EuCO3 (europium(II) carbonate) (Pnma, no. 62)
functional: r2SCAN
RMS atomic displacement (Eu, a axis, 298 K): 0.096 Å
u_rms(Eu) along b at 298 K: 0.086 Å
rms displacement of Eu along c at 298 K: 0.088 Å
RMS atomic displacement (C, a axis, 298 K): 0.088 Å
u_rms(C) along b at 298 K: 0.084 Å
rms displacement of C along c at 298 K: 0.091 Å

NaH6TeO6F (R3, no. 146)
functional: r2SCAN+rVV10 and r2SCAN
elastic tensor component C11: 62.0 GPa
elastic tensor component C12: 20.9 GPa
elastic tensor component C13: 33.5 GPa
elastic tensor component C33: 92.1 GPa
elastic tensor component C44: 25.4 GPa
elastic tensor component C14: -6.8 GPa

TiScSbO6 (P-31c, no. 163)
functional: HSE06
high-frequency dielectric constant ε∞: 4.37
refractive index: 2.09
optical anisotropy Δn: 0.193
normal-incidence reflectance below the band gap: 0.125
high-frequency polarizability α∞: 13.0 Å³ per formula unit

C4H12CaO10 (P-1, no. 2), conduction-band electrons
functional: HSE06 + SOC
remark: The electrons are so heavy that they may hop rather than move in bands, which the calculation assumes
Seebeck coefficient α for a doping density of 1e+18/cm³ at 300 K: -683 uV/K
Seebeck coefficient α for a doping density of 1e+19/cm³ at 300 K: -485 uV/K
Seebeck coefficient α for a doping density of 1e+20/cm³ at 300 K: -288 uV/K
Seebeck coefficient α for a doping density of 1e+21/cm³ at 300 K: -106 uV/K

SrSnSiO5 (C2/c)
functional: r2SCAN
RMS atomic displacement (Si, a axis, 298 K): 0.061 Å
u_rms(Si) along b at 298 K: 0.061 Å
rms displacement of Si along c at 298 K: 0.070 Å
RMS atomic displacement (O, a axis, 298 K): 0.092 Å
u_rms(O) along b at 298 K: 0.078 Å
rms displacement of O along c at 298 K: 0.090 Å

wolframite-type gallium tantalate
functional: r2SCAN
RMS atomic displacement (Ga, a axis, 298 K): 0.062 Å
u_rms(Ga) along b at 298 K: 0.065 Å
rms displacement of Ga along c at 298 K: 0.059 Å
RMS atomic displacement (Ta, a axis, 298 K): 0.056 Å
u_rms(Ta) along b at 298 K: 0.055 Å
rms displacement of Ta along c at 298 K: 0.052 Å

NaErPO4F (C2/m, no. 12)
functional: r2SCAN
remark: 4f levels left out
calculated bandgap energy: 6.46 eV

In3AgP2Te2 (P-4m2, no. 115), conduction-band electrons
functional: r2SCAN + SOC
remark: The undoped crystal's own electrons and holes change the coefficient by 10 μV/K or more up to 10¹⁸ per cm³ at 600 K and up to 10¹⁹ at 900 K, and the second set's often at heavier doping and lower temperature too. Those values hang on the gap, and on giving electrons and holes the same relaxation time. r2SCAN usually makes a gap too narrow. HSE06 gives these bands a gap of 0.60 eV
peak relaxation-time-normalized power factor at 300 K with S at least 100 μV K⁻¹ in absolute value: 0.84 ×10¹⁰ W/(m K² s)
peak relaxation-time-normalized power factor at 600 K with S at least 100 μV K⁻¹ in absolute value: 2.4 ×10¹⁰ W/(m K² s)

Sn2O3 (tin sesquioxide) (R-3, no. 148), hole-type charge carriers
functional: r2SCAN + SOC
peak relaxation-time-normalized power factor at 600 K with S at least 100 μV K⁻¹ in absolute value: 10 ×10¹⁰ W/(m K² s)

Al2IrBa (Cmcm, no. 63)
functional: PBEsol + SOC
plasma frequency along the a axis: 3.8 eV
plasma energy ħω_p in the b direction: 2.0 eV
ħω_p,c: 3.5 eV

Ga3Pd2La (P6/mmm, no. 191)
functional: r2SCAN
electron–phonon coupling constant λ: 0.53
share of the total EPC constant due to the three lowest-frequency phonon branches: 24 %
critical temperature for superconductivity: 1.2 K
superconducting critical temperature Tc (anisotropic calculation): 1.6 K
McMillan Tc: 1.3 K
superconducting transition temperature from the Allen–Dynes formula: 1.3 K

Ag2SiTe3 (Cc)
functional: r2SCAN + SOC
remark: The undoped crystal's own electrons and holes change the coefficient by 10 μV/K or more up to 10¹⁸ per cm³ at 600 K and up to 10¹⁹ at 900 K, and the second set's often at heavier doping and lower temperature too. Those values hang on the gap, and on giving electrons and holes the same relaxation time. r2SCAN usually makes a gap too narrow. HSE06 gives these bands a gap of 0.94 eV
intrinsic carrier concentration ni at T = 300 K: 4.3e+13 cm⁻³
intrinsic carrier concentration ni at T = 600 K: 5.8e+16 cm⁻³
intrinsic carrier concentration ni at T = 900 K: 1.3e+18 cm⁻³